Compound; Space group; Theory; Energy offset between the first and second valence bands [eV]
RbCsTeF6; P3; r²SCAN; 1.85
Pa6UN12; R-3; r²SCAN; 0.00
RuCaCs2H6; P-3m1; r²SCAN; 0.00
Ca3PI3; I4_132; r2SCAN+rVV10; 0.00